Simulation summary

When a surface F atom (bonded to Al; accepting an H bond from Cl; 0.4 Å above the adsorbate-free surface's top heavy atom) beside intact adsorbed HCl on F-terminated amorphous Al2O3 (7.2 F nm⁻²) (coverage 0.90 per nm²) is calculated with r2SCAN+rVV10 (remark: one small patch, and a learned potential made the glass; the surface is metastable, as it has a lower form; a bond of the surface opens), the bond length F-Al is 1.70 Å and the hydrogen-bond length from H to its acceptor (accepted from Cl) is 1.54 Å.